Computed values

1. vacuum-separated HfO2 (111) slab containing 6 cation layers and constructed from the monoclinic structure (space group P21/c), Y-doped in the top cation layer, 2 Y on Hf sites and 1 oxygen vacancy per 49 Å², unpassivated: r²SCAN+rVV10 (remark: not checked against measurements) mean effective coordination number of Y 5.4, mean bond length of Y 2.285 Å, mean Bader charge of Y 2.25 e, shortest distance from Y to Y 3.63 Å, shortest distance from Y to O vacancy 1.94 Å, mean change in the bond vectors far from the dopants 0.01 Å